Simulation summary

| compound | symmetry | system | method | magnetic-ion contribution to the states at the poorer edge of that gap [%] |
|---|---|---|---|---|
| spodiosite-type Ca2CrO4Cl | - | double counting: following, kelvin: 600 | PBEsol+DMFT at 600 K | 0.0 |
| tetragonal Cu2FeI4 | I-42m | double counting: following, kelvin: 600 | PBEsol+DMFT at 600 K | 12 |